Calculated properties

Task: estimate the r²SCAN result for an interstitial H2 molecule in amorphous In-Ga-Zn oxide (In:Ga:Zn = 1:1:4) (mean over sites beside voids) (remark: a learned potential made the glass; not checked against measurements).
Answer: minimum activation energy for one-step splitting of H2 into one metal-bonded H and one OH group at charge 0 0.38 eV and lowest single-jump migration energy Em of H2 (charge 0) 0.88 eV

Task: estimate the HSE result for an O vacancy with one H inside, in amorphous GaZnO (cation ratio Ga:Zn = 2:1) (mean over 11 sites with 2 Ga + 1 Zn around the site) (remark: a learned potential made the glass; not checked against measurements).
Answer: Ea,min of a single metal-to-metal H hop, q = +1 1.73 eV

Q: What does HISS give for H_i in a-In-Ga-Zn-O (In:Ga:Zn = 4:2:3) (mean over sites) (remark: a learned potential made the glass; not checked against measurements)?
A: The minimum activation energy for a single proton jump to another O, charge state +1 is 0.73 eV.

Q: What does HSE give for a V_O filled by two H in amorphous In-Ga-Zn-O, In:Ga:Zn = 2:1:2 (mean over sites) (remark: a learned potential made the glass; not checked against measurements)?
A: The Ea,min of a single metal-to-metal H hop, q = 0 is 0.55 eV.

Q: What does HSE give for O-site vacancy in an amorphous InGaZnO4 model cooled at 270 K/ps (mean over 3 sites with 1 In + 1 Ga + 1 Zn around the O site) (remark: a learned potential made the glass; not checked against measurements)?
A: The lowest single-step vacancy migration energy, charge state +2 is 0.69 eV.

Q: What does HSE06 (relaxed in HSE06) give for O-vacancy defect in a-In-Ga-Zn-O of metal composition In:Ga:Zn = 2:3:1 (atomic) (mean over sites) (remark: a learned potential made the glass; not checked against measurements)?
A: The lowest single-step vacancy migration energy, charge state +2 is 0.66 eV.

Task: estimate the DD-PBE0 result for H_i in a-In-Ga-Zn-O (In:Ga:Zn = 2:2:1) (mean over sites) (remark: a learned potential made the glass; not checked against measurements; only 11 of 32 sites gave a value; in r2SCAN it would probably ionise first at some sites; a larger cell would probably lower r2SCAN's barrier at most sites).
Answer: lowest activation energy for one-step transfer of H from metal to oxygen forming OH, charge -1 1.26 eV

Q: What does HSE06 (relaxed in HSE06) give for an interstitial H2 molecule in amorphous In-Ga-Zn oxide (In:Ga:Zn = 1:3:2) (mean over sites beside voids) (remark: a learned potential made the glass; not checked against measurements)?
A: The minimum activation energy for one-step splitting of H2 into one metal-bonded H and one OH group at charge 0 is 0.81 eV and the lowest single-jump migration energy Em of H2 (charge 0) is 0.95 eV.

Q: What does DD-PBE0 give for an O vacancy in amorphous In-Zn oxide (In:Zn = 1:3) (mean over sites) (remark: a learned potential made the glass; not checked against measurements)?
A: The lowest single-step vacancy migration energy, charge state +2 is 0.58 eV.

Q: What does HSE give for O-vacancy defect in a-In-Ga-Zn-O of metal composition In:Ga:Zn = 3:1:1 (atomic) (mean over 5 sites with 3 In around the O site) (remark: a learned potential made the glass; not checked against measurements)?
A: The lowest single-step vacancy migration energy, charge state +2 is 0.51 eV.

Q: What does DD-PBE0 give for substitutional hydrogen on an oxygen site, H_O, in amorphous indium gallium zinc oxide (In:Ga:Zn = 3:1:2) (mean over sites) (remark: a learned potential made the glass; not checked against measurements; in r2SCAN it would probably ionise first at some sites)?
A: The lowest activation energy for one-step transfer of H from metal to oxygen forming OH, charge +1 is 1.29 eV and the Ea,min of a single metal-to-metal H hop, q = +1 is 1.56 eV.

Task: estimate the r²SCAN result for interstitial H in non-crystalline In-Zn oxide of metal ratio In:Zn = 5:1 (mean over sites) (remark: a learned potential made the glass; not checked against measurements).
Answer: minimum activation energy for a single proton jump to another O, charge state +1 0.65 eV

Task: estimate the HSE result for H_i in a-In-Ga-Zn-O (In:Ga:Zn = 4:1:1) (mean over 3 sites with 2 In + 1 Ga around the hydroxyl's O) (remark: a learned potential made the glass; not checked against measurements).
Answer: minimum activation energy for a single proton jump to another O, charge state +1 0.51 eV

Q: What does HSE06 (relaxed in HSE06) give for an O vacancy with one H inside, in amorphous GaZnO (cation ratio Ga:Zn = 1:1) (mean over sites) (remark: a learned potential made the glass; not checked against measurements)?
A: The lowest activation energy for one-step transfer of H from metal to oxygen forming OH, charge +1 is 1.46 eV and the Ea,min of a single metal-to-metal H hop, q = +1 is 1.92 eV.

Q: What does HSE give for oxygen vacancy in amorphous indium–gallium oxide (In:Ga atomic ratio 3:1) (mean over 5 sites with 3 In around the O site) (remark: a learned potential made the glass; not checked against measurements)?
A: The lowest single-step vacancy migration energy, charge state +2 is 0.45 eV.

Task: estimate the DD-PBE0 result for an O vacancy with one H inside, in amorphous InZnO (cation ratio In:Zn = 1:2) (mean over sites) (remark: a learned potential made the glass; not checked against measurements; in r2SCAN it would probably ionise first at some sites).
Answer: lowest activation energy for one-step transfer of H from metal to oxygen forming OH, charge +1 1.31 eV and Ea,min of a single metal-to-metal H hop, q = +1 1.64 eV

Task: estimate the DD-PBE0 result for V_O defect in amorphous In2O3 (mean over sites) (remark: a learned potential made the glass; not checked against measurements; only 4 of 28 sites gave a value; in r2SCAN it would probably ionise first at most sites; a larger cell would probably lower r2SCAN's barrier at most sites).
Answer: lowest single-step vacancy migration energy, charge state 0 1.73 eV

Task: estimate the HSE result for interstitial H in non-crystalline Ga-Zn oxide of metal ratio Ga:Zn = 5:1 (mean over 10 sites with 1 Ga + 1 Zn around the site) (remark: a learned potential made the glass; not checked against measurements).
Answer: lowest activation energy for one-step transfer of H from metal to oxygen forming OH, charge -1 1.32 eV

Q: What does HSE give for interstitial H in non-crystalline In-Ga oxide of metal ratio In:Ga = 1:5 (mean over 5 sites with 2 Ga around the site) (remark: a learned potential made the glass; not checked against measurements; in r2SCAN it would probably ionise first at some sites)?
A: The Ea,min of a single metal-to-metal H hop, q = -1 is 0.63 eV.

Q: What does DD-PBE0 give for H_i in a-In-Ga-Zn-O (In:Ga:Zn = 2:1:1) (mean over sites) (remark: a learned potential made the glass; not checked against measurements; in r2SCAN it would probably ionise first at some sites)?
A: The Ea,min of a single metal-to-metal H hop, q = -1 is 0.83 eV.

Q: What does HSE give for O-vacancy defect in a-In-Ga-Zn-O of metal composition In:Ga:Zn = 1:4:1 (atomic) (mean over 7 sites with 2 Ga + 1 Zn around the O site) (remark: a learned potential made the glass; not checked against measurements)?
A: The lowest single-step vacancy migration energy, charge state +2 is 1.03 eV.

Q: What does DD-PBE0 give for H_i in a-In-Ga-Zn-O (In:Ga:Zn = 10:1:1) (mean over sites) (remark: a learned potential made the glass; not checked against measurements)?
A: The minimum activation energy for a single proton jump to another O, charge state +1 is 0.71 eV.

Q: What does HSE give for interstitial H2 in a-Ga2O3 (mean over sites beside voids) (remark: a learned potential made the glass; not checked against measurements)?
A: The minimum activation energy for one-step splitting of H2 into one metal-bonded H and one OH group at charge 0 is 0.91 eV and the lowest single-jump migration energy Em of H2 (charge 0) is 1.38 eV.

Task: estimate the HISS result for the V_O-2H complex in a-InGaO with In:Ga = 1:2 (mean over sites) (remark: a learned potential made the glass; not checked against measurements; a larger cell would probably lower r2SCAN's barrier at some sites).
Answer: lowest single-step barrier for H2 formation from two metal-bound H atoms in charge state 0 2.21 eV and minimum activation barrier for one-step conversion of two M–H bonds to one M–H bond and one O–H bond at charge 0 1.55 eV